Calculated properties

crystal; space group; functional; result
KMnScTe3; No. 63; r2SCAN+rVV10; "absolute value of the nuclear quadrupole coupling constant of manganese 14.7 MHz; position of the highest-frequency peak in the manganese NQR spectrum 4.06 MHz; V_zz(Sc) 1.71 ×10²¹ V/m²; Sc quadrupolar asymmetry parameter η_Q 0.12; absolute value of the nuclear quadrupole coupling constant of scandium 9.08 MHz; position of the highest-frequency peak in the scandium NQR spectrum 1.94 MHz"
ZrTi4Ga2; No. 65; r²SCAN; "Drude plasma energy ħΩ_p 2.93 eV; root-mean-square Fermi velocity 3.02 ×10⁵ m/s; λ × ρ_0 18.5 ×10⁻¹⁶ Ω m²; smallest intraband plasma frequency 1.78 eV; maximum plasma frequency 3.92 eV; resistivity–mean free path product along the best axis 10.4 ×10⁻¹⁶ Ω m²"
C14H12N2O10Zn; No. 14; r2SCAN+rVV10; "electron occupation of the 2p subshell per carbon atom 2.5; occupied C 2p band centre relative to the VBM -5.34 eV; electron occupation of the 2p subshell per oxygen atom 4.8; occupied O 2p band centre relative to the VBM -3.53 eV"
Li2CeMnS4; No. 74; r²SCAN; volume per atom 19.3 Å3/atom
AgSnP2Se6; No. 5; r2SCAN+rVV10; product of resistivity and electron mean free path along the least favourable axis 77.8 ×10⁻¹⁶ Ω m²
Rb2HoTmS4; No. 10; r2SCAN+rVV10; "nearest-neighbour Tm–S distance 2.72 angstrom; nearest-neighbour Ho–S distance 2.74 angstrom; nearest-neighbour Rb–S distance 3.28 angstrom"
BaMgInSn2; No. 119; r²SCAN; "C11 66.6 GPa; C12 19.6 GPa; C13 32.3 GPa; C33 56.1 GPa; C44 9.3 GPa; C66 19.8 GPa"
CaVP2O7; No. 2; r2SCAN+U; "convex hull distance ΔE_hull 0.0 meV per atom; ρ_calc 3.43 g/cc"
MgAg6In2; No. 136; r²SCAN; "interband imaginary permittivity ε″ at 0.5 eV 82; interband imaginary permittivity ε″ at 0.75 eV 33; interband imaginary permittivity ε″ at 1 eV 18; interband imaginary permittivity ε″ at 1.25 eV 15; interband imaginary permittivity ε″ at 1.5 eV 14; interband imaginary permittivity ε″ at 2 eV 14"
Ta6NbFe5; No. 71; r²SCAN; "Fermi-level DOS including spin-orbit effects 0.77 per eV per atom; spin-orbit-corrected cohesive energy E_coh 6.21 eV atom⁻¹"
Ti10NiSnSb4; No. 97; r²SCAN; "Ti 3d contribution to N(E_F) in states per eV per Ti atom 0.97; Ni 3d contribution to N(E_F) in states per eV per Ni atom 0.67; Sn 5s contribution to N(E_F) in states per eV per Sn atom 0.011; Sn 5p contribution to N(E_F) in states per eV per Sn atom 0.14; Sb 5s contribution to N(E_F) in states per eV per Sb atom 0.005; Sb 5p contribution to N(E_F) in states per eV per Sb atom 0.049"
Ra2NiBr6; No. 14; r2SCAN+U+rVV10; "electron occupation of the 3d subshell per nickel atom 8.3; occupied Ni 3d band centre relative to the VBM -3.30 eV; electron occupation of the 4p subshell per bromine atom 5.7; occupied Br 4p band centre relative to the VBM -1.77 eV"